HfPt8 [I4/mmm] by MACE-MPA-0 (machine-learned potential) → K0 241 GPa
tetragonal CuCd2GaS4 [I-42m, tetragonal] by HSE06 → electron effective mass m* 0.18 m_e
trigonal AuPbBi [P3m1, trigonal] by MACE-MPA-0 (machine-learned potential) → formation energy -0.05 eV atom⁻¹
monoclinic C8H18N2Te4 [C2/m, monoclinic], (100)-plane biaxial strain: +0.75% by TASK → calculated lowest direct bandgap 1.596 eV
monoclinic ordered InP0.375Sb0.625 [Cm, monoclinic], 54% unlike-species pairs, Cm ordering by MS-B86bl (remark: doubtful: it includes the strain energy of another functional's geometry) → formation energy -0.12 eV atom⁻¹
monoclinic CaFeOTe [P21/m, monoclinic], +2% biaxial (001) strain at constant perpendicular cell length by B3PW91 → calculated band gap 2.79 eV
rhombohedral AuRhO2 [R-3m, rhombohedral] by TASK → strong-absorption edge at α = 10 × 10⁴ cm⁻¹ 1.654 eV, reflectance at 589 nm 39.08 %, refractive index at a wavelength of 589 nm 3.678, k (589 nm) 1.505, refractive index at a wavelength of 193 nm 1.675, k (193 nm) 1.176
tetragonal ZrCuSiP [P4/nmm, tetragonal] by PBEsol → formation energy -0.82 eV atom⁻¹
trigonal RbTlHg2Sb2 [P-3m1, trigonal] by PBEsol+D3(BJ) → calculated band gap 0.00 eV
hexagonal GaB2As3 [P63mc, hexagonal], (0001)-plane biaxial strain: +0.5% by PBEsol → mean density of states in a window of roughly ±0.4 eV centred on EF 0.104 states/eV per atom, strain energy Es 0.582 meV/atom, average in-plane normal stress (+ tensile, − compressive) 1.196 GPa
monoclinic CdScAlSe2Te2 [C2, monoclinic] by PBEsol → formation energy -0.73 eV atom⁻¹
tetragonal Li2SrCrO4 [I-42m, tetragonal] by HSE06 → volume per atom 11.7 Å³/atom
tetragonal LaCr2SiGeC [P4mm, tetragonal] by PBEsol → magnetization M 0.11 μ_B/atom
monoclinic ZrNb2VN4 [P2/m, monoclinic], non-spin-polarized by optB88-vdW → mean density of states in a window of roughly ±0.4 eV centred on EF 0.617 states/eV per atom
monoclinic Pb4Cd4Se2Te3S3 [Pm, monoclinic] by HSE06 (remark: doubtful: the cells may differ in a second way, such as a distortion that only some of them made, so their differences needn't come from the stated change) → calculated band gap 1.11 eV
rhombohedral Rb2CaSe2O8 [R-3m, rhombohedral] by r2SCAN → stiffness matrix element C33 87.15 GPa, stiffness matrix element C44 21.93 GPa, Poisson's ratio (Hill) 0.291, polycrystalline longitudinal elastic wave velocity vl 4.322 km s⁻¹, shear sound speed (polycrystalline) 2.345 km s⁻¹, Debye temperature derived from elastic moduli 311.5 K
orthorhombic AgC4N3 [Ima2, orthorhombic], (010)-plane biaxial strain: +0.8% by GLLB-SC → calculated band gap 5.32 eV
Ti3WAlCo [Amm2] by EAM (force field) (remark: without LO-TO splitting) → highest optical phonon frequency at Γ 310 cm⁻¹
orthorhombic WNbTe4 [Cmm2, orthorhombic] by r2SCAN+rVV10 → volume per atom 26.8 Å³/atom
Ti3InN [Pm-3m], -0.8% uniaxial strain along [001] by r2SCAN → strain energy Es -0.655 meV/atom, uniaxial tensile stress (negative in compression) 1.191 GPa
In3Ga2N5 [I-4m2] by r2SCAN → K0 159 GPa
NbIr2 [C2/m], on the lattice of CrIr2 by AM05 → mean density of states in a window of roughly ±0.2 eV centred on EF 0.832 states/eV per atom
Pd5Ga [Pmmn] by WC → mean density of states in a window of roughly ±0.4 eV centred on EF 0.939 states/eV per atom
trigonal MoNbSe2Te2 [P3m1, trigonal] by HISS → calculated band gap 0.00 eV
LiBa4Nb3O12 [Im-3m] by PBEsol (remark: doubtful) → directionally averaged hole effective mass (harmonic mean) 1.568 m_e
CaLi [Pm-3m] by PBEsol → stiffness matrix element C44 12.69 GPa, Poisson's ratio (Hill) 0.276, polycrystalline longitudinal elastic wave velocity vl 4.775 km s⁻¹, shear sound speed (polycrystalline) 2.658 km s⁻¹, Debye temperature derived from elastic moduli 281.9 K
monoclinic Au3AlSbBi [P21/m, monoclinic] by MACE-MPA-0 (machine-learned potential) → K0 52 GPa
monoclinic Hf4Co2NiPt [Pm, monoclinic], pressure: 10 GPa by PBEsol → volume per atom 15.3 Å³/atom
rhombohedral SnZn4Se4Te [R3m, rhombohedral] by rev-vdW-DF2 → formation energy -0.38 eV atom⁻¹
tetragonal Zr3B2 [P4/mbm, tetragonal] by rev-vdW-DF2 → volume per atom 15.0 Å³/atom
Hf2Ti4AgSb [Pm] by HSE06 → mean density of states in a window of roughly ±0.2 eV centred on EF 0.648 states/eV per atom
rhombohedral ordered Cd0.8Zn0.2S [R3m, rhombohedral], (0001)-plane biaxial strain: +0.8% by vdW-DF2 → directionally averaged hole effective mass (harmonic mean) 0.330 m_e